{"compound": "V2Mn3Ge", "space_group": "Immm", "method": "r²SCAN", "ρ [g/cm³]": 6.86, "energy above the lowest-energy combination of other phases [meV per atom]": 14, "E_coh [eV/atom]": 4.09, "density of states at the Fermi energy [per eV per atom]": 0.30}
{"compound": "AgCu3S8", "space_group": "R-3, No. 148", "method": "r²SCAN+rVV10", "ρ [g/cm³]": 4.59, "energy above the lowest-energy combination of other phases [meV per atom]": 14, "E_coh [eV/atom]": 3.52, "density of states at the Fermi energy [per eV per atom]": 0.49}
{"compound": "Mg3MnVO5", "space_group": "Cm, No. 8", "method": "r²SCAN+U", "ρ [g/cm³]": 4.39, "energy above the lowest-energy combination of other phases [meV per atom]": 36}
{"compound": "YAl3N4", "space_group": "Cmc21", "method": "r²SCAN", "ρ [g/cm³]": 4.14, "energy above the lowest-energy combination of other phases [meV per atom]": 123, "E_coh [eV/atom]": 5.85}
{"compound": "SiB2CS2", "space_group": "R3m, No. 160", "method": "r²SCAN+rVV10", "ρ [g/cm³]": 2.74, "energy above the lowest-energy combination of other phases [meV per atom]": 62, "E_coh [eV/atom]": 5.61}
{"compound": "TaV2In", "space_group": "Cmcm, No. 63", "method": "r²SCAN", "ρ [g/cm³]": 9.74, "energy above the lowest-energy combination of other phases [meV per atom]": 9, "E_coh [eV/atom]": 5.04}
{"compound": "Mo3B", "space_group": "P-31m, No. 162", "method": "r²SCAN", "ρ [g/cm³]": 8.97, "energy above the lowest-energy combination of other phases [meV per atom]": 318, "E_coh [eV/atom]": 5.72, "density of states at the Fermi energy [per eV per atom]": 0.69}
{"compound": "ScCoB4", "space_group": "Pbam", "method": "r²SCAN", "ρ [g/cm³]": 4.76, "energy above the lowest-energy combination of other phases [meV per atom]": -39, "E_coh [eV/atom]": 6.24, "density of states at the Fermi energy [per eV per atom]": 0.31}